Calculated properties

We ran LC-ωPBE-D3(BJ)/SMD//B3LYP-D4 on the aqueous-phase oxidation of GeH2(OH)-SiH3 (a cluster representing SiGe) at the Ge-Si bond by the ClO⁻ ion (3 further explicit waters, etchant at 1 mol/L, multistep oxidation) (remark: this method missed its lab check; only the oxidant's O transfer was searched, and its Cl transfer may be much faster; ωB97M-V's barriers for Ge and SiGe are far above those from measured etch rates) and found that its activation free energy at 25 °C (largest rise from the reactants or any earlier minimum) is 52.6 kJ/mol and its log₁₀(k_TST/s⁻¹) per bond (25 °C, [etchant] = 1 M) is 3.6.

When hydrated HF2⁻ cleaving the Si-Si bond of Si(OH)3-SiH2CH3, a cluster model of C-doped Si (3 further explicit waters, etchant at 1 mol/L, an alternative to the lowest path found, associative path) is calculated with r²SCAN-D4/SMD//B3LYP-D4 (remark: this method missed its lab check), the activation free energy at 25 °C (largest rise from the reactants or any earlier minimum) is 82.0 kJ/mol.

When aqueous-phase Si–Cl cleavage through HF attack on a Si(SiH3)3–Cl cluster representing silicon after halogen etching (6 further explicit waters, etchant at 1 mol/L, associative path) is calculated with ωB97M-V/C-PCM//B3LYP-D4 (remark: this method missed its lab check; rough, as its top isn't a saddle), the activation free energy at 25 °C (largest rise from the reactants or any earlier minimum) is 37.6 kJ/mol and the log₁₀(k_TST/s⁻¹) per bond (25 °C, [etchant] = 1 M) is 6.2.

We ran PBE0-D3(BJ)/SMD//B3LYP-D4 on the aqueous cleavage of the Y-O bond of Y(OH)F(H2O)-OY(OH)2(H2O) (a cluster model of Y2O3) by HF with H3O⁺ (3 further explicit waters, etchant at 1 mol/L, its parts already together, a path on which the metal first binds the new group) (remark: this method missed its lab check; the metal has fewer neighbors than in many solids, so may react far more easily than its film; the metal may hold too few waters; ωB97M-V's barriers on metals are below measured ones; forms with a further bridge, which can be much lower, were left out) and found that its activation free energy at 25 °C (largest rise from the reactants or any earlier minimum) is 35.2 kJ/mol and its base-10 logarithm of the per-bond Eyring rate in s⁻¹ at 25 °C and a pre-associated etchant concentration of 1 mol L⁻¹ is 6.6.

When the aqueous cleavage of the Si-Ge bond of Si(OH)-Ge at a corner of a ten-atom cage cut from silicon and capped with H, as on a (111) face, with Si elsewhere (a cluster model of SiGe) by water (3 further explicit waters, in pure water, direct path with no adduct) is calculated with PBE0-D3(BJ)/SMD//B3LYP-D4 (remark: this method missed its lab check; ωB97M-V's barriers for Ge and SiGe are far above those from measured etch rates), the activation free energy at 25 °C (largest rise from the reactants or any earlier minimum) is 77.0 kJ/mol and the log₁₀(k_TST/s⁻¹) per bond (pure H₂O, 25 °C) is -0.7.

When the aqueous oxidation of the Si-H bond of SiH(CH3)2-H (a cluster model of hydrogen-rich SiC or SiCO) by HO2⁻ (3 further explicit waters, etchant at 1 mol/L, an alternative to the lowest path found, multistep oxidation) is calculated with ωB97M-V/C-PCM//B3LYP-D4 (remark: this method missed its lab check), the activation free energy at 25 °C (largest rise from the reactants or any earlier minimum) is 85.2 kJ/mol.

We ran r²SCAN-D4/SMD//B3LYP-D4 on the aqueous oxidation of the Si-H bond of Si(SiH3)(OH)2-H (a cluster model of silicon) by H2O2 with HCl (3 further explicit waters, etchant at 1 mol/L, its parts already together, an alternative to the lowest path found, one-step oxidation) (remark: this method missed its lab check) and found that its activation free energy at 25 °C (largest rise from the reactants or any earlier minimum) is 59.0 kJ/mol.

When the aqueous oxidation of the Si-Si bond of Si(SiH3)2F-SiH3 (a cluster model of silicon) by H2SO5 (3 further explicit waters, etchant at 1 mol/L, its parts already together, multistep oxidation) is calculated with LC-ωPBE-D3(BJ)/SMD//B3LYP-D4 (remark: this method missed its lab check), the activation free energy at 25 °C (largest rise from the reactants or any earlier minimum) is 117.8 kJ/mol and the base-10 logarithm of the per-bond Eyring rate in s⁻¹ at 25 °C and a pre-associated etchant concentration of 1 mol L⁻¹ is -7.8.

We ran ωB97M-V/C-PCM//B3LYP-D4 on F⁻-induced Ge–O bond scission in the GeO2 model cluster Ge(OH)3-OGe(OH)3 in water (6 further explicit waters, etchant at 1 mol/L, an alternative to the lowest path found, associative path) (remark: this method missed its lab check) and found that its activation free energy at 25 °C (largest rise from the reactants or any earlier minimum) is 68.8 kJ/mol.

When Si–N bond scission by NH4⁺/HF2⁻ in water for the Si(NHSiH3)(NH2)2-NH2 cluster model of silicon nitride (3 further explicit waters, etchant at 1 mol/L, its parts already together, an alternative to the lowest path found, associative path) is calculated with PBE0-D3(BJ)/SMD//B3LYP-D4 (remark: this method missed its lab check; ωB97M-V's Si-N barriers are far below those from measured etch rates), the activation free energy at 25 °C (largest rise from the reactants or any earlier minimum) is 30.5 kJ/mol.

When the aqueous cleavage of the Si-O bond of Si-OH at a bridgehead of the cage Si(OSiH2O)3SiH (a cluster model of SiO2) by water (helped by H3PO4) (3 further explicit waters, etchant at 1 mol/L, associative path) is calculated with LC-ωPBE-D3(BJ)/SMD//B3LYP-D4 (remark: this method missed its lab check), the activation free energy at 25 °C (largest rise from the reactants or any earlier minimum) is 72.9 kJ/mol and the log₁₀(k_TST/s⁻¹) per bond (25 °C, [etchant] = 1 M) is 0.0.

We ran ωB97M-V/SMD//B3LYP-D4 on the Si-Si oxidation step for Si in HCl/H2O2/H2O solution (cluster model: SiH(OH)2-SiH3) (3 further explicit waters, etchant at 1 mol/L, its parts already together, multistep oxidation) (remark: this method missed its lab check) and found that its activation free energy at 25 °C (largest rise from the reactants or any earlier minimum) is 93.3 kJ/mol and its base-10 logarithm of the per-bond Eyring rate in s⁻¹ at 25 °C and a pre-associated etchant concentration of 1 mol L⁻¹ is -3.6.

We ran r²SCAN-D4/SMD//B3LYP-D4 on the aqueous oxidation of the Si-Si bond of Si(SiH3)F2-SiH3 (a cluster model of silicon) by HO2⁻ (1 further explicit water, etchant at 1 mol/L, multistep oxidation) (remark: this method missed its lab check; with so few waters the barrier may be far off) and found that its activation free energy at 25 °C (largest rise from the reactants or any earlier minimum) is 20.2 kJ/mol and its log₁₀(k_TST/s⁻¹) per bond (25 °C, [etchant] = 1 M) is 9.3.

We ran PBE0-D3(BJ)/SMD//B3LYP-D4 on Si–N bond cleavage in the silicon nitride cluster model Si(NHSiH3)(NH2)2-NH2 by HF with HCl in aqueous solution (3 further explicit waters, etchant at 1 mol/L, its parts already together, associative path) (remark: this method missed its lab check; ωB97M-V's Si-N barriers are far below those from measured etch rates) and found that its activation free energy at 25 °C (largest rise from the reactants or any earlier minimum) is 33.0 kJ/mol and its base-10 logarithm of the per-bond Eyring rate in s⁻¹ at 25 °C and a pre-associated etchant concentration of 1 mol L⁻¹ is 7.0.

We ran ωB97M-V/SMD//B3LYP-D4 on Si–O bond breaking by H2PO4⁻(aq) in the Si(OH)3-OB(OH)2 cluster model of borosilicate glass (3 further explicit waters, etchant at 1 mol/L, associative path) (remark: this method missed its lab check) and found that its activation free energy at 25 °C (largest rise from the reactants or any earlier minimum) is 52.8 kJ/mol, its log₁₀(k_TST/s⁻¹) per bond (25 °C, [etchant] = 1 M) is 3.5 and its Eyring log(k2/M⁻¹ s⁻¹) per bond at 25 °C and infinite dilution is 3.5.

When the aqueous oxidation of the Si-Si bond of SiH-Si at a corner of a ten-atom cage cut from silicon and capped with H, as on a (111) face (a cluster model of silicon) by H2O2 with F⁻ (3 further explicit waters, etchant at 1 mol/L, its parts already together, multistep oxidation) is calculated with ωB97M-V/C-PCM//B3LYP-D4 (remark: this method missed its lab check), the activation free energy at 25 °C (largest rise from the reactants or any earlier minimum) is 100.2 kJ/mol and the base-10 logarithm of the per-bond Eyring rate in s⁻¹ at 25 °C and a pre-associated etchant concentration of 1 mol L⁻¹ is -4.8.

When the breaking of the Sn-O bond in a cluster model of SnO2, Sn(OH)3-OSn(OH)3, by HF with H3O⁺ participation in the aqueous phase (3 further explicit waters, etchant at 1 mol/L, its parts already together, an alternative to the lowest path found, a path on which the metal first binds the new group) is calculated with LC-ωPBE-D3(BJ)/SMD//B3LYP-D4 (remark: this method missed its lab check; the metal has fewer neighbors than in many solids, so may react far more easily than its film; the metal may hold too few waters; ωB97M-V's barriers on metals are below measured ones; forms with a further bridge, which can be much lower, were left out), the activation free energy at 25 °C (largest rise from the reactants or any earlier minimum) is 45.1 kJ/mol.

We ran ωB97M-V/SMD//B3LYP-D4 on Si-C bond rupture in the SiF3-CH2OH model cluster by acid hydrolysis with H3O⁺(aq), representing a pristine or plasma-processed low-k film (3 further explicit waters, etchant at 1 mol/L, associative path) (remark: this method missed its lab check; probably too high, as the hydronium must stay beside the bond) and found that its activation free energy at 25 °C (largest rise from the reactants or any earlier minimum) is 168.8 kJ/mol, its log₁₀(k_TST/s⁻¹) per bond (25 °C, [etchant] = 1 M) is -16.8 and its Eyring log(k2/M⁻¹ s⁻¹) per bond at 25 °C and infinite dilution is -16.8.

We ran ωB97M-V/C-PCM//B3LYP-D4 on the aqueous oxidation of the Si-Sb bond of SiH2(OH)-SbH2 (a cluster model of antimony-doped silicon) by peracetic acid (3 further explicit waters, etchant at 1 mol/L, an alternative to the lowest path found, multistep oxidation) (remark: this method missed its lab check) and found that its activation free energy at 25 °C (largest rise from the reactants or any earlier minimum) is 116.5 kJ/mol.

When B–O bond breaking by OH⁻(aq) in the B(OH)2-OSi(OH)3 cluster model of borosilicate glass (1 further explicit water, etchant at 1 mol/L, associative path) is calculated with DLPNO-CCSD(T)/CBS//B3LYP-D4 plus ωB97M-V/SMD solvation (remark: this method missed its lab check; with so few waters the barrier may be far off), the activation free energy at 25 °C (largest rise from the reactants or any earlier minimum) is 50.7 kJ/mol and the log₁₀(k_TST/s⁻¹) per bond (25 °C, [etchant] = 1 M) is 3.9.

When hydrolysis of B-N in B(NH2)(OH)-NHB(NH2)2 (boron nitride cluster model) by H2O, H3PO4-assisted, in aqueous solution (3 further explicit waters, etchant at 1 mol/L, associative path) is calculated with LC-ωPBE-D3(BJ)/SMD//B3LYP-D4 (remark: this method missed its lab check; probably overstates the barrier, as another protonated group would leave first), the activation free energy at 25 °C (largest rise from the reactants or any earlier minimum) is 41.9 kJ/mol and the log₁₀(k_TST/s⁻¹) per bond (25 °C, [etchant] = 1 M) is 5.5.

When the aqueous cleavage of the Y-O bond of YF2(H2O)-OY(OH)2(H2O) (a cluster model of Y2O3) by HCl (3 further explicit waters, etchant at 1 mol/L, its parts already together, a path on which the metal first binds the new group) is calculated with ωB97M-V/C-PCM//B3LYP-D4 (remark: this method missed its lab check; the metal has fewer neighbors than in many solids, so may react far more easily than its film; the metal may hold too few waters; ωB97M-V's barriers on metals are below measured ones; forms with a further bridge, which can be much lower, were left out), the activation free energy at 25 °C (largest rise from the reactants or any earlier minimum) is 56.1 kJ/mol and the base-10 logarithm of the per-bond Eyring rate in s⁻¹ at 25 °C and a pre-associated etchant concentration of 1 mol L⁻¹ is 3.0.

We ran DLPNO-CCSD(T)/CBS//B3LYP-D4 plus ωB97M-V/SMD solvation on oxidation by aqueous HO2⁻ of the Si–H bond in silicon modeled as a Si(SiH3)3–H cluster (1 further explicit water, etchant at 1 mol/L, multistep oxidation) (remark: this method missed its lab check; with so few waters the barrier may be far off) and found that its activation free energy at 25 °C (largest rise from the reactants or any earlier minimum) is 69.6 kJ/mol and its log₁₀(k_TST/s⁻¹) per bond (25 °C, [etchant] = 1 M) is 0.6.

When the reaction Si(CH3)3-NHSiH3 + HF + H3PO4 (aq, Si-N cleavage, SiCN cluster model) (3 further explicit waters, etchant at 1 mol/L, its parts already together, direct path with no adduct) is calculated with LC-ωPBE-D3(BJ)/SMD//B3LYP-D4 (remark: this method missed its lab check; a lower path may exist; ωB97M-V's Si-N barriers are far below those from measured etch rates), the activation free energy at 25 °C (largest rise from the reactants or any earlier minimum) is 34.5 kJ/mol and the base-10 logarithm of the per-bond Eyring rate in s⁻¹ at 25 °C and a pre-associated etchant concentration of 1 mol L⁻¹ is 6.7.